We ran LC-ωPBE-D3(BJ)/SMD//B3LYP-D4 on the aqueous reaction Si(CH3)3(NHSiH3) + H2O2 → Si(CH3)3(OOH) + SiH3(NH2) (undissociated molecules at 1 mol/L in pure water, no explicit solvent) (remark: checked against only a few measurements) and found that its reaction free energy at 25 °C is -20.1 kJ/mol. We ran harmonic transition-state theory on RPBE//rev-vdW-DF2 on the CH3C* → CH2C* + H* step on a θ-CuAl2(101) slab with mixed Al/Cu termination (remark: the surface itself rearranges) and found that its base-10 logarithm of the per-site reverse rate constant in s⁻¹ at 300 °C and unit coverages is 4.6. When a Ga atom (bonded to 4 O; 3.21 Å from the defect) at an O vacancy with one H 3.6 Å away (charge -1; as H on metal; the missing O was bonded to 2 Ga and 1 Zn; the metals nearest to the vacant site are Ga at 1.5 Å, Ga at 1.6 Å, Zn at 2.1 Å, Ga at 3.2 Å and Ga at 3.2 Å) in amorphous Ga-Zn oxide (Ga:Zn = 2:1) is calculated with LAK on r2SCAN geometries (remark: such values missed their lab check; a learned potential made the glass; metals trap two of the electrons; includes a lasting rearrangement of the glass; the sign means little, as η is near 1), the ⁷¹Ga quadrupole coupling C_Q (eQV_zz/h) is -15.1 MHz. When an H atom (neighbours Ga at 1.69 Å (which has 4 O), In at 2.30 Å (5 O), In at 2.32 Å (5 O); nearest O at 2.66 and 2.72 Å) at an O vacancy holding one H (charge +1; as H on metal; the missing O was bonded to 3 In and 1 Ga; nearest metals Ga at 1.8 Å, In at 2.2 Å, In at 2.3 Å, In at 2.8 Å and Ga at 3.4 Å) in a-In-Ga-O (cation ratio In:Ga = 3:1) is calculated with r2SCAN (remark: such values missed their lab check, which had only other elements; a learned potential made the glass), the ²H QCC (C_Q) is 0.050 MHz and the quadrupole asymmetry parameter η is 0.31. When the reaction SiH3* → SiH2* + H* (decomposition of an adsorbed fragment; the group's H moves to a surface P atom that is three or more bonds from its site, and its Si atom bonds to a surface In atom that is two bonds from its site) at two bonded surface atoms (In-SiH3 and P-H) on InP (110) surface, otherwise clean (1.47 nm² cell) is calculated with r2SCAN+rVV10, the new H-P bond length in the product is 1.41 Å and the new Si-In bond length in the product is 2.67 Å. We ran PBEsol + Landauer transport on Co occupying Ni sites at a symmetric tilt boundary in CsCl-type NiAl (Σ = 5, boundary plane (210), tilt axis [001]) (2.73 solute atoms per nm²) (remark: the same calculation in r2SCAN missed its lab check on pure metals' clean boundaries; the solute hardly binds there; the solute's site lies off the boundary plane; what a magnetic solute adds depends strongly on the functional; the functionals differ on the solute's moment; may not be converged; its magnetic state is unsure) and found that its solute-induced increase in specific grain boundary resistance is 0.132 fΩ m², its Sharvin-corrected specific resistance is 0.915 fΩ m², its average electron reflection coefficient is 48.3 % and its Landauer G/A is 0.5283 ×10¹⁵ S/m². When the transition state of the gas-phase reaction Hf(CH3O)(MeCp)2(CH3) + cyclo[OSiH2OSiH2OSiH2] → Hf(OSiH2OSiH2OSiH2(cyclo[C(CH3)CHCHCHCH]))(CH3O)(MeCp)(CH3) (singlet path; second reactant: a molecular model of a siloxane ring of three Si; surface modeled: silica) is calculated with ωB97X-D3(BJ), the breaking Hf–C bond length is 2.56 Å, the MBO of the breaking Hf–C bond is 0.68, the breaking Si–O bond length is 1.87 Å, the MBO of the breaking Si–O bond is 0.65, the incipient Hf–O bond distance is 2.16 Å and the Mayer bond index for the forming Hf-O bond is 0.45. We ran harmonic transition-state theory on optB88-vdW//rev-vdW-DF2 on the reaction HCHO* → CH2* + O* on Ru(0001) precovered with 2.9 tmm per nm² (1.02 nm² cell, tmm: trimethylenemethane) (remark: the same calculation in rev-vdW-DF2 missed its lab check on clean surfaces' barriers) and found that its base-10 logarithm of the forward reaction rate constant in s⁻¹ at 200 °C is 2.0, its base-10 logarithm of the forward reaction rate constant in s⁻¹ at 300 °C is 3.9, its base-10 logarithm of the forward reaction rate constant in s⁻¹ at 400 °C is 5.3 and its base-10 logarithm of the per-site reverse rate constant in s⁻¹ at 300 °C and unit coverages is -3.6. When Zr migration by the vacancy mechanism in TiSi (Pnma) (on Ti's site, paired with a vacancy of Ti, axes b < c < a) is calculated with r2SCAN, the Bader charge on Zr at the saddle point is 1.35 e, the μ(Zr) at the transition state is 0 Bohr magnetons, the saddle-point relaxation volume is 12.9 Å^3, the shortest Zr-Si interatomic distance at the saddle point is 2.63 Å and the shortest Zr-Ti interatomic distance at the saddle point is 3.22 Å. We ran r2SCAN on an O atom (bonded to 1 In, 1 Ga and 1 Zn; to 3 In and 1 Zn without the defect; 3.02 Å from the defect) at an O vacancy holding one H (charge -1; as H on metal; the missing O was bonded to 1 In and 3 Zn; nearest metals Zn at 1.7 Å, Zn at 1.9 Å, In at 2.0 Å, Zn at 2.1 Å and Zn at 3.3 Å) in In-Ga-Zn oxide (amorphous, 3:1:2 metal atomic ratio) (remark: such values missed their lab check; a learned potential made the glass; it may ionize in a larger cell; metals trap two of the electrons, and in HSE06 such forms are almost never as stable as charge +1) and found that its ¹⁷O QCC (C_Q) is 3.80 MHz and its quadrupole asymmetry parameter η is 0.66. We ran DD-r2SCAN on Cu substituting for Zr in m-O2Zr (net spin 1 μB at charge 0 and 0 μB at charge -1) (remark: the spin is unsure) and found that its (0/−) level relative to the valence band maximum is 1.49 eV and its (0/−) level's depth below the conduction band minimum is 4.52 eV. When an O atom (bonded to 1 In and 2 Zn; 3.13 Å from the defect) at interstitial H (charge +1; as a hydroxyl; nearest metals In at 2.5 Å, Zn at 2.6 Å, In at 2.6 Å, Zn at 2.7 Å and Zn at 2.8 Å) in In-Ga-Zn oxide (amorphous, 2:1:3 metal atomic ratio) is calculated with r2SCAN (remark: such values missed their lab check; a learned potential made the glass), the ¹⁷O QCC (C_Q) is 3.98 MHz and the quadrupole asymmetry parameter η is 0.19. We ran PBE0-D3(BJ)//ωB97X-D3(BJ) on the reactant complex of the gas-phase ligand exchange Ir(EtCp)(cod) + AlH3 → IrH(cod) + AlH2(EtCp) (singlet; cod: 1,5-cyclooctadiene) (remark: not checked against measurements) and found that its H_rel (298 K, separated reactants as zero) is -67.2 kJ/mol. We ran HSE06 on r2SCAN geometries on amorphous Ta2O5 with one added Ni atom (charge +1, Fermi level at mid-gap, mean over cells' lowest sites) (remark: not checked against measurements; a learned potential made the glass) and found that its solution energy relative to an isolated Ni atom is -3.87 eV. When a C atom (bonded to H, O and 2 C) of intact adsorbed iPrOH on clean Pd(111) surface (coverage 0.95 per nm²) is calculated with RPBE ΔSCF on r2SCAN+rVV10 geometries (remark: not checked against measurements), the core-level C 1s binding-energy shift (relative to C bonded to H, O and 2 C in gaseous iPrOH, after adding the adsorbate-free surface's work function) is -0.81 eV. When N substituting for Te in ordered Mg0.75Cd0.25Te (P-43m) (an ordered alloy) is calculated with DD-RSH-CAM (remark: spin-orbit coupling matters here, and is left out; a charge may not be stable; a lower state may be missing; this method missed its lab check), the (3+/+) level relative to the valence band maximum is 0.23 eV and the (3+/+) level's depth below the conduction band minimum is 3.13 eV.